Calculated properties

amorphous phase of ZrSiO4, reaction Zr-O + NH3 → Zr-NH2 + H-O of one molecule with one Zr-O bond, at one 1.98 Å bond picked for a low transition state, with the attacked Zr bonded to 6 O, and the leaving O to 2 Zr at an angle of 103° to the bond by PBE0-D3(BJ) on r2SCAN+rVV10 geometries (remark: not checked against measurements; a learned potential made the glass; other bonds change too; the search is unsure in glasses with a metal) → pre-reaction complex (PRC) formation energy from the free gas molecule and the empty glass host -1.24 eV
phosphosilicate glass with one P to eight Si (modelled as Si32P4O74), reaction P=O + H2 → P(H)-OH of one molecule with one P=O bond, at one 1.45 Å bond picked as typical, with the attacked P bonded to O at 1.45, O at 1.57, O at 1.58 and O at 1.58 Å, and the double bond's O to 1 P by rev-vdW-DF2 on r2SCAN+rVV10 geometries (remark: not checked against measurements; the glass is a bond-switching model) → pre-reaction complex (PRC) formation energy from the free gas molecule and the empty glass host -0.10 eV
fluorinated silicate glass (SiOF) containing 7 at.% F (Si36F8O68 cell), reaction Si-O + HBr → Si-Br + H-O of one molecule with one Si-O bond, at one 1.63 Å bond picked for a low product, with the attacked Si bonded to 4 O, and the leaving O to 2 Si at an angle of 128° to the bond by PBE0-D3(BJ) on r2SCAN+rVV10 geometries (remark: not checked against measurements; the glass is a bond-switching model) → pre-reaction complex (PRC) formation energy from the free gas molecule and the empty glass host 0.17 eV
amorphous phase of Si4O5N2, reaction Si-O + HBr → Si-Br + H-O of one molecule with one Si-O bond, at one 1.61 Å bond picked as typical, with the attacked Si bonded to 3 O and 1 N, and the leaving O to 2 Si at an angle of 149° to the bond by r2SCAN on r2SCAN+rVV10 geometries (remark: not checked against measurements; a learned potential made the glass) → pre-reaction complex (PRC) formation energy from the free gas molecule and the empty glass host 1.89 eV
amorphous phase of GeSe2, reaction Ge-Se + HF → Ge-F + H-Se of one molecule with one Ge-Se bond, at one 2.56 Å bond picked for a low transition state, with the attacked Ge bonded to 2 Se, and the leaving Se to 2 Ge at an angle of 111° to the bond by PBE0-D3(BJ) on r2SCAN+rVV10 geometries (remark: not checked against measurements; a learned potential made the glass) → pre-reaction complex (PRC) formation energy from the free gas molecule and the empty glass host -0.07 eV
organosilica glass (SiCOH) with Si:CH3 = 3:1 (model composition Si30C10O55H30), reaction Si-CH3 + CH3OH → Si-OCH3 + CH4 of one molecule with one Si-CH3 bond, at one 1.83 Å bond picked for a low transition state, with the attacked Si bonded to 3 O and 1 C, and the leaving C to 3 H and 1 Si at angles of 108°, 112° and 113° to the bond by rev-vdW-DF2 on r2SCAN+rVV10 geometries (remark: not checked against measurements; the glass is a bond-switching model) → pre-reaction complex (PRC) formation energy from the free gas molecule and the empty glass host -0.47 eV
BPSG (Si28B6P4O75 model, Si:B:P = 14:3:2), reaction Si-O + HBr → Si-Br + H-O of one molecule with one Si-O bond, at one 1.63 Å bond picked as typical, with the attacked Si bonded to 4 O, and the leaving O to 2 Si at an angle of 141° to the bond by PBE0-D3(BJ) on r2SCAN+rVV10 geometries (remark: not checked against measurements; the glass is a bond-switching model) → pre-reaction complex (PRC) formation energy from the free gas molecule and the empty glass host -0.07 eV
normal-density amorphous SiO2 generated by bond switching, reaction Si-O + HBr → Si-Br + H-O of one molecule with one Si-O bond, at one 1.6 Å bond picked as typical, with the attacked Si bonded to 4 O, and the leaving O to 2 Si at an angle of 147° to the bond by r2SCAN on r2SCAN+rVV10 geometries (remark: not checked against measurements; the glass is a bond-switching model) → pre-reaction complex (PRC) formation energy from the free gas molecule and the empty glass host 0.36 eV
amorphous phase of Hf2Si2O5N2, reaction Si-N + HBr → Si-Br + H-N of one molecule with one Si-N bond, at one 1.78 Å bond picked for a low transition state, with the attacked Si bonded to 2 O and 2 N, and the leaving N to 1 Si and 3 Hf at angles of 98°, 112° and 136° to the bond by PBE0-D3(BJ) on r2SCAN+rVV10 geometries (remark: not checked against measurements; a learned potential made the glass; other bonds change too; the search is unsure in glasses with a metal) → pre-reaction complex (PRC) formation energy from the free gas molecule and the empty glass host 0.36 eV
amorphous phase of SnO2, reaction Sn-O + CH3OH → Sn-OCH3 + H-O of one molecule with one Sn-O bond, at one 1.92 Å bond picked for a low transition state, with the attacked Sn bonded to 6 O, and the leaving O to 2 Sn at an angle of 140° to the bond by r2SCAN+rVV10 (remark: not checked against measurements; a learned potential made the glass; other bonds change too; the search is unsure in glasses with a metal) → pre-reaction complex (PRC) formation energy from the free gas molecule and the empty glass host 0.44 eV
amorphous GeS2, reaction Ge-S + H2 → Ge-H + H-S of one molecule with one Ge-S bond, at one 2.26 Å bond picked as typical, with the attacked Ge bonded to 4 S, and the leaving S to 2 Ge at an angle of 83° to the bond by r2SCAN on r2SCAN+rVV10 geometries (remark: not checked against measurements; a learned potential made the glass) → pre-reaction complex (PRC) formation energy from the free gas molecule and the empty glass host 0.04 eV
amorphous phase of Ta3N5, reaction Ta-N + NH3 → Ta-NH2 + H-N of one molecule with one Ta-N bond, at one 2.06 Å bond picked as typical, with the attacked Ta bonded to 5 N, and the leaving N to 4 Ta at angles of 100°, 112° and 134° to the bond by rev-vdW-DF2 on r2SCAN+rVV10 geometries (remark: not checked against measurements; a learned potential made the glass; other bonds change too; the search is unsure in glasses with a metal) → pre-reaction complex (PRC) formation energy from the free gas molecule and the empty glass host 0.76 eV
amorphous phase of La2Si2O7, reaction Si-O + CH3OH → Si-OCH3 + H-O of one molecule with one Si-O bond, at one 1.66 Å bond picked as typical, with the attacked Si bonded to 4 O, and the leaving O to 2 Si at an angle of 118° to the bond by rev-vdW-DF2 on r2SCAN+rVV10 geometries (remark: not checked against measurements; a learned potential made the glass; other bonds change too; the search is unsure in glasses with a metal) → pre-reaction complex (PRC) formation energy from the free gas molecule and the empty glass host 1.49 eV
amorphous phase of TiSi2O6, reaction Si-O + H2O → Si-OH + H-O of one molecule with one Si-O bond, at one 1.61 Å bond picked as typical, with the attacked Si bonded to 4 O, and the leaving O to 2 Si at an angle of 155° to the bond by rev-vdW-DF2 on r2SCAN+rVV10 geometries (remark: not checked against measurements; a learned potential made the glass; other bonds change too; the search is unsure in glasses with a metal) → pre-reaction complex (PRC) formation energy from the free gas molecule and the empty glass host -0.45 eV
a-Si:H (10% H, H12Si108 cell), reaction Si-H + HBr → Si-Br + H2 of one molecule with one Si-H bond, at one 1.5 Å bond picked as typical, with the attacked Si bonded to H at 1.50, Si at 2.33, Si at 2.35 and Si at 2.48 Å, and the leaving H to 1 Si by r2SCAN on r2SCAN+rVV10 geometries (remark: not checked against measurements; a learned potential made the glass; some cells of the glass have a lower form) → pre-reaction complex (PRC) formation energy from the free gas molecule and the empty glass host 1.44 eV
amorphous phase of Zn2SiO4, reaction Si-O + NH3 → Si-NH2 + H-O of one molecule with one Si-O bond, at one 1.6 Å bond picked for a low transition state, with the attacked Si bonded to 4 O, and the leaving O to 1 Si and 1 Zn at an angle of 109° to the bond by r2SCAN+rVV10 (remark: not checked against measurements; a learned potential made the glass; other bonds change too; the search is unsure in glasses with a metal; includes a lasting rearrangement of the glass) → pre-reaction complex (PRC) formation energy from the free gas molecule and the empty glass host -0.88 eV
amorphous hydrogenated silicon-rich nitride (SiN:H) with 13 atomic percent hydrogen (simulation cell Si52N56H16), reaction Si-N + HCl → Si-Cl + H-N of one molecule with one Si-N bond, at one 1.78 Å bond picked for a low transition state, with the attacked Si bonded to 3 N and 1 Si, and the leaving N to 3 Si at angles of 103° and 113° to the bond by PBE0-D3(BJ) on r2SCAN+rVV10 geometries (remark: not checked against measurements; the glass is a bond-switching model) → pre-reaction complex (PRC) formation energy from the free gas molecule and the empty glass host -0.47 eV
amorphous phase of MgSiO3, reaction Si-O + H2 → Si-H + H-O of one molecule with one Si-O bond, at one 1.56 Å bond picked for a low transition state, with the attacked Si bonded to 4 O, and the leaving O to 1 Si and 1 Mg at an angle of 144° to the bond by PBE0-D3(BJ) on r2SCAN+rVV10 geometries (remark: not checked against measurements; a learned potential made the glass; the search is unsure in glasses with a metal) → pre-reaction complex (PRC) formation energy from the free gas molecule and the empty glass host -0.16 eV
amorphous InGaZnO4, reaction Ga-O + H2O → Ga-OH + H-O of one molecule with one Ga-O bond, at one 1.84 Å bond picked as typical, with the attacked Ga bonded to 4 O, and the leaving O to 2 Ga and 1 Zn at angles of 115° and 122° to the bond by r2SCAN+rVV10 (remark: not checked against measurements; a learned potential made the glass; other bonds change too; the search is unsure in glasses with a metal) → pre-reaction complex (PRC) formation energy from the free gas molecule and the empty glass host 0.37 eV
amorphous SiO_x (x = 1.75) in a supercell of composition Si40O70, reaction Si-Si + H2 → Si-H + H-Si of one molecule with one Si-Si bond, at one 2.37 Å bond picked for a low transition state and for a low product, with the attacked Si bonded to 3 O and 1 Si, and the leaving Si to 3 O and 1 Si at angles of 107°, 110° and 112° to the bond by r2SCAN+rVV10 (remark: not checked against measurements; the glass is a bond-switching model) → pre-reaction complex (PRC) formation energy from the free gas molecule and the empty glass host -0.11 eV
amorphous phase of As2Se3, reaction As-As + HF → As-F + H-As of one molecule with one As-As bond, at one 2.52 Å bond picked as typical, with the attacked As bonded to 2 Se and 1 As, and the leaving As to 2 Se and 1 As at angles of 93° and 106° to the bond by PBE0-D3(BJ) on r2SCAN+rVV10 geometries (remark: not checked against measurements; a learned potential made the glass) → pre-reaction complex (PRC) formation energy from the free gas molecule and the empty glass host 0.01 eV
amorphous phase of WO3, reaction W-O + H2S → W-SH + H-O of one molecule with one W-O bond, at one 1.7 Å bond picked for a low product, with the attacked W bonded to 4 O, and the leaving O to 1 W by r2SCAN+rVV10 (remark: not checked against measurements; a learned potential made the glass; other bonds change too; its cells are open ones, with large voids; the search is unsure in glasses with a metal) → pre-reaction complex (PRC) formation energy from the free gas molecule and the empty glass host -0.29 eV
amorphous phase of Al3O3N, reaction Al-O + NH3 → Al-NH2 + H-O of one molecule with one Al-O bond, at one 1.98 Å bond picked for a low transition state, with the attacked Al bonded to 4 O and 1 N, and the leaving O to 3 Al at angles of 89° and 138° to the bond by r2SCAN on r2SCAN+rVV10 geometries (remark: not checked against measurements; a learned potential made the glass; other bonds change too; the search is unsure in glasses with a metal) → pre-reaction complex (PRC) formation energy from the free gas molecule and the empty glass host 0.70 eV
amorphous phase of GeSe, reaction Ge-Ge + NH3 → Ge-NH2 + H-Ge of one molecule with one Ge-Ge bond, at one 2.47 Å bond picked as typical, with the attacked Ge bonded to 2 Se and 2 Ge, and the leaving Ge to 2 Se and 2 Ge at angles of 91°, 102° and 151° to the bond by PBE0-D3(BJ) on r2SCAN+rVV10 geometries (remark: not checked against measurements; a learned potential made the glass) → pre-reaction complex (PRC) formation energy from the free gas molecule and the empty glass host -0.13 eV